Calculated properties

Sc$_{6}$FeTe$_{2}$ (space group #189) by DFT (PBEsol) -> near-Fermi-level density of states (DOS, window half-width ≈ 0.2 eV) 1.077 states/eV per atom
Ni4HCl (space group P-1), on the lattice of V4HCl by DFT (PBEsol) -> near-Fermi-level density of states (DOS, window half-width ≈ 0.2 eV) 1.340 states/eV per atom, spin polarization near E$_{F}$ -74.09 %, highest spin magnetic moment among all atomic sites 0.724 μB
HfTiMoS6, sheet by r2SCAN meta-GGA -> near-Fermi-level density of states (DOS, window half-width ≈ 0.2 eV) 0.287 states/eV per atom, spin polarization near E$_{F}$ 74.38 %, highest spin magnetic moment among all atomic sites 1.440 μB
CoBi$_{2}$GeO$_{6}$ (space group #146), (0001) plane strained biaxially by -2.25% by DFT (PBE) -> near-Fermi-level density of states (DOS, window half-width ≈ 0.2 eV) 0.629 states/eV per atom, spin polarization near E$_{F}$ -99.92 %, highest spin magnetic moment among all atomic sites 2.480 μB
Ru$_{5}$Mo$_{3}$ (space group #155) by DFT (PBEsol) (remark: doubtful) -> near-Fermi-level density of states (DOS, window half-width ≈ 0.2 eV) 0.997 states/eV per atom
InBSb$_{2}$ (space group #160) by RPBE+D3 -> near-Fermi-level density of states (DOS, window half-width ≈ 0.2 eV) 0.201 states/eV per atom, average Fermi velocity 4.408 10⁵ m/s
CaBi$_{2}$ (space group #63) by r2SCAN+rVV10 -> near-Fermi-level density of states (DOS, window half-width ≈ 0.2 eV) 0.367 states/eV per atom
TaWCr$_{2}$P$_{4}$ (space group #38), sheared by +6.75% between the [100] and [010] axes by DFT (PBEsol) -> near-Fermi-level density of states (DOS, window half-width ≈ 0.2 eV) 0.452 states/eV per atom, strain energy 37.19 meV per atom, shear component of the stress tensor 12.94 GPa
TiVSi2 (space group Pmmm), +3.6% shear strain between [100] and [010] by DFT (PBE) -> near-Fermi-level density of states (DOS, window half-width ≈ 0.2 eV) 0.720 states/eV per atom, average Fermi velocity 3.724 10⁵ m/s, strain energy 9.456 meV per atom, shear component of the stress tensor 6.160 GPa
TaMoCN (space group P3m1), +3.6% shear strain between [0001] and [1-100] by revTPSS -> near-Fermi-level density of states (DOS, window half-width ≈ 0.2 eV) 0.259 states/eV per atom, average Fermi velocity 3.535 10⁵ m/s
LaIn2Sn (space group P4/mmm), +1% biaxial strain in the (110) plane by DFT (PBEsol) (remark: doubtful: the k-mesh, or the interpolation on it, may be too coarse) -> near-Fermi-level density of states (DOS, window half-width ≈ 0.2 eV) 0.629 states/eV per atom, average Fermi velocity 4.824 10⁵ m/s
TiN (titanium(III) nitride), at a pressure of 10 GPa by DFT (PBE) -> near-Fermi-level density of states (DOS, window half-width ≈ 0.2 eV) 0.408 states/eV per atom, average Fermi velocity 7.218 10⁵ m/s, Voigt–Reuss–Hill shear modulus 206.7 GPa, Hill-averaged Young's modulus 510.1 GPa, second-order elastic constant C$_{11}$ 681.7 GPa, second-order elastic constant C$_{12}$ 138.7 GPa [experiment: TiN (Fm-3m) at ambient pressure: Young's modulus 350 GPa; TiN (cubic, Fm-3m) at ambient pressure: shear modulus 192 GPa, C11 625 GPa, C12 165 GPa]